[DFT-PBEsol] orthorhombic BaPb4Te2S3 (Imm2, No. 44) (remark: doubtful: the cell and its end members may not have kept one structure): BaPb4Te5–BaPb4S5 mixing energy (Immm endmembers as reference) = 39.97 meV/atom